## O3 adsorption complex on hydroxylated wz-ZnO(10-10) (3.0 terminal OH/nm², 3.0 bridging OH/nm², 3.0 H2O/nm²), molecularly adsorbed at 0.75 per nm²
r²SCAN+rVV10 results
remark: the gap nearly closes, so it's sensitive to the cell and method
shortest nonbonded distance from adsorbate O to surface Zn: 2.69 Å
largest change in O-O bond length on adsorption: 0.020 Å

## SiMe2Cl2 adsorbed on bare Ge(100), with buckled dimers (p(2×2)), molecularly adsorbed at 0.78 per nm²
rev-vdW-DF2//r²SCAN+rVV10 results
remark: the same calculation in r2SCAN+rVV10 missed its lab check; at best metastable, as a reacted form is lower in r2SCAN+rVV10
adsorption energy (negative if bound): -0.49 eV

## clean Co(0001), reaction [C5H14NSi]* + Ru(EtCp)2 → EtCp* + [C5H14NSi]Ru(EtCp)* (Ru(EtCp)2 = bis(ethylcyclopentadienyl)ruthenium) at a full inhibitor layer of (dimethylamino)trimethylsilane (bound by SiMe3(NMe2) → SiC5H14N* + ½ H2; 2.0 per nm²), less one molecule per cell,, in-plane cell area 1.47 nm²
rev-vdW-DF2//r²SCAN+rVV10 results
remark: not checked against measurements; from a constrained structure, not a true saddle
transition-state energy (relative to the separated reactants): 2.92 eV
activation barrier (from the adsorbed state): 4.05 eV

## amorphous In-Ga-Zn-O (In:Ga:Zn = 5:1:6), O atom (bonded to 2 In and 2 Zn at 1.97 to 2.24 Å), pristine structure from quench run 3
HSE06 on r²SCAN geometries results
remark: such values missed their lab check; a learned potential made the glass; the sign means little, as η is near 1
quadrupole coupling C_Q of ¹⁷O: -2.26 MHz